PBEsol ΔSCF on r2SCAN geometries run on α-quartz SiO2, O interstitial complexed with interstitial H, charge -1, atom: O with 1 H at 0.96 Å and 1 Si at 1.68 Å, part of the defect (remark: such values missed their lab check) finished: core-level O 1s binding-energy shift (relative to the perfect crystal) = -2.06 eV
r2SCAN ΔSCF on r2SCAN+rVV10 geometries run on Ge(100)-(2×1) with the dangling bond of every dimer atom saturated by one H, O atom (in ClMoO2; bonded to Mo; one of 2 alike) of the adsorbed product of the step Ge-H* + MoO2Cl2 → Ge-MoO2Cl* + HCl, θ = 0.78 nm⁻² (remark: not checked against measurements; the product may have lower forms; less sure, as electrons probably drifted into a level that the hole pulls down) finished: core-level O 1s binding-energy shift (relative to O bonded to Mo in gaseous MoO2Cl2) = -3.37 eV, final-state (screening) part of the O 1s shift (relative to O bonded to Mo in gaseous MoO2Cl2) = -2.50 eV
HSE06 ΔSCF run on amorphous In2O3 with an amorphous HfO2 overlayer, O atom (bonded to 4 In at 2.13 to 2.34 Å; 1.0 Å into the amorphous In2O3 from the interface) in a stack (remark: atoms' shifts narrowly missed their lab check; one small model of the interface) finished: core-level O 1s binding-energy shift (relative to the mean line inside the amorphous In2O3) = -0.02 eV
HSE06 ΔSCF run on SiO2 on Si(001), O atom (bonded to 1 H at 0.98 Å and 1 Si at 1.60 Å with an angle of 122°; 3.2 Å from the defect's centre; 3.9 Å into the amorphous SiO2 from the interface) at a Si dangling bond (backed by three O) with added NH2 (charge 0; 2.7 Å into the amorphous SiO2 from the interface) in a stack (remark: atoms' shifts narrowly missed their lab check; one small model of the interface) finished: core-level O 1s binding-energy shift (relative to the same atom without the defect) = -0.46 eV
RPBE ΔSCF on r2SCAN+rVV10 geometries run on CoSi2(111) (bare, Si-Co-Si termination), O atom (bonded to N, and to Si of the surface) of intact adsorbed Co(CO)3(NO), θ = 0.91 nm⁻² (remark: not checked against measurements; at best metastable, as a reacted form is lower) finished: core-level O 1s binding-energy shift (relative to O bonded to N in gaseous Co(CO)3(NO), after adding the adsorbate-free surface's work function) = -4.13 eV
LAK ΔSCF on r2SCAN geometries run on amorphous 2:2:1 indium-gallium-zinc oxide, O atom (neighbours Ga at 1.81 Å (which has 4 O), In at 2.01 Å (5 O), Zn at 2.07 Å (4 O)), quenched structure 4, no defects (remark: not checked against measurements; a learned potential made the glass) finished: core-level O 1s binding-energy shift (relative to its element's mean in the defect-free film) = -0.11 eV
LAK ΔSCF on r2SCAN geometries run on amorphous 1:3:6 indium-gallium-zinc oxide, O atom (neighbours Ga at 1.84 Å (which has 4 O), Ga at 1.87 Å (5 O), Zn at 1.92 Å (4 O)), quenched structure 4, no defects (remark: not checked against measurements; a learned potential made the glass) finished: core-level O 1s binding-energy shift (relative to its element's mean in the defect-free film) = 0.33 eV
r2SCAN ΔSCF run on amorphous InGaZnO4 quenched at 270 K/ps, O atom (neighbours Ga at 2.04 Å (which has 5 O), Zn at 2.10 Å (5 O), In at 2.25 Å (5 O), In at 2.29 Å (5 O); 3.76 Å from the defect) at an O vacancy holding one H (charge -1; as H on metal; the missing O was bonded to 2 In and 2 Zn; nearest metals Zn at 1.9 Å, In at 2.0 Å, In at 2.5 Å, Zn at 2.8 Å and In at 3.5 Å) (remark: not checked against measurements; a learned potential made the glass; metals trap two of the electrons, and in HSE06 such forms are almost never as stable as charge +1; includes a lasting rearrangement of the glass; without the cell's charged background, about 0.2 eV higher per unit of positive charge) finished: core-level O 1s binding-energy shift (relative to its element's mean in the defect-free film) = -0.66 eV
r2SCAN ΔSCF on r2SCAN+rVV10 geometries run on p(2×2)-O/Ir(111) (0.25 ML, fcc hollow), O atom (bonded to C and Al, and to Ir of the surface) of intact adsorbed AlMe2(OiPr), θ = 0.98 nm⁻² (remark: not checked against measurements; at best metastable, as a reacted form is lower) finished: core-level O 1s binding-energy shift (relative to O bonded to C and Al in gaseous AlMe2(OiPr), after adding the adsorbate-free surface's work function) = -0.53 eV, initial-state part of the O 1s shift (relative to O bonded to C and Al in gaseous AlMe2(OiPr), after adding the adsorbate-free surface's work function) = 2.26 eV, final-state (screening) part of the O 1s shift (relative to O bonded to C and Al in gaseous AlMe2(OiPr), after adding the adsorbate-free surface's work function) = -2.79 eV
LAK ΔSCF on r2SCAN geometries run on amorphous HfO2 layer between (001)-oriented Ti3AlC electrodes, O atom (bonded to 2 Hf at 2.00 to 2.03 Å and 1 Ti at 2.00 Å; 2.8 Å from the defect's centre; 2.0 Å into the amorphous HfO2 from the electrode's outer plane) at an O vacancy (1.8 Å into the amorphous HfO2 from the electrode's outer plane) in a stack (remark: atoms' shifts narrowly missed their lab check; one small model of the interface; the stack's own moments are left out; the shift's zero is unsure by a few tenths of an eV) finished: core-level O 1s binding-energy shift (relative to the mean line 3 to 5.5 Å from the metal in the amorphous HfO2 without the defect) = -0.63 eV
LAK ΔSCF on r2SCAN geometries run on amorphous HfO2 between Ru(0001) electrodes, O atom (bonded to 3 Hf at 2.01 to 2.14 Å; 5.0 Å into the amorphous HfO2 from the electrode's outer plane) in a stack (remark: atoms' shifts narrowly missed their lab check; one small model of the interface; the stack has a lower, rebuilt form; the shift's zero is unsure by a few tenths of an eV) finished: core-level O 1s binding-energy shift (relative to the mean line 3 to 5.5 Å from the metal in the amorphous HfO2) = 0.05 eV
RPBE ΔSCF on r2SCAN+rVV10 geometries run on bare Rh(111), O atom (bonded to S) of intact adsorbed SO2, coverage 1.01 per nm² (remark: not checked against measurements) finished: core-level O 1s binding-energy shift (relative to O bonded to S in gaseous SO2, after adding the adsorbate-free surface's work function) = -4.77 eV